First-principles data

AM05 run on Cu₃Sn, slab model of the (0001) surface, about 8 Å thick, with Sb for the outermost Sn finished: WF = 4.32 eV
r2SCAN run on EuPd₃, slab model of the (111) surface, about 7 Å thick, with Y for the outermost Eu finished: WF = 4.20 eV
PBEsol run on Hf₂Ta₃ (001) surface in C2/m, 5.8 Å film finished: WF = 3.48 eV
HSE03 run on Pd₂Bi (010) surface in Cmc2₁, 18.2 Å film finished: WF = 4.37 eV
TASK run on Ag₃Al₄ (112̄0) surface in R3̄m, 5.9 Å film (remark: doubtful: the cells may differ in a second way, such as a distortion that only some of them made, so their differences needn't come from the stated change) finished: WF = 4.10 eV
r2SCAN run on IrRh2Pt in R-3m, (11-20) surface, 4.1 Å film finished: WF = 4.72 eV
HSE06 run on NbCu2 in I4/mmm, (101) surface, 10.5 Å film finished: WF = 4.34 eV
r2SCAN+rVV10 run on Ti₁₃Ni₂ (110) surface in P1̄, 8.3 Å film finished: WF = 3.70 eV
BLYP run on HfZrTaSe6, neutral Ta-on-Hf antisite in a sheet, 36-atom cell finished: WF = 4.83 eV
SCAN+rVV10 run on YTaIr2Sb2 in Pmn21, (100) surface, 11.2 Å film finished: WF = 4.15 eV
r2SCAN run on CaSn₂Bi₂ (001) surface in Cmcm, 4.6 Å film finished: WF = 4.16 eV
r2SCAN run on Ni₃AuZn₂ (110) surface in P4/mmm, 7.9 Å film finished: WF = 4.85 eV